- ferroelectric orthorhombic hafnium(IV) oxide, N-on-O substitution (N$_\text{O}$), O sublattice position coordinated by 3 Hf atoms, mean separation 2.10 Å, total spin magnetization 1 μB (charge state +4), 0 μB (charge state +3): DFT (r2SCAN) (remark: it has rearranged away from the named sites; one charge is never the lowest (negative U); from an extrapolated curve; such barriers missed their lab check, and real ones can be far lower) ΔE$_{b}$ for h⁺ capture (Marcus), initial charge state +3 0.21 eV
- hexagonal La2O3 in P-3m1, C on La's site, net spin 1 μB at charge 0 and 0 μB at charge -1, in a metastable form at charge 0: hybrid DFT (HSE06) (remark: it has rearranged away from the named sites; one charge is never the lowest (negative U); other motions may carry the capture; one vibration describes it poorly; such barriers missed their lab check, and real ones can be far lower) Marcus barrier for conduction-band electron capture by the 0 charge state 0.06 eV
- beta-gallium sesquioxide, F–vacancy complex (F$_\text{O}$–V$_\text{Ga}$), Ga site with 4 O neighbours at a mean 1.84 Å and O site with 3 Ga neighbours at a mean 1.91 Å, magnetic moment 3 μ_B at q = +1 and 2 μ_B at q = 0, metastable configuration at q = +1: DD-r2SCAN (remark: such barriers missed their lab check, and real ones can be far lower) Marcus barrier for conduction-band electron capture by the +1 charge state 1.46 eV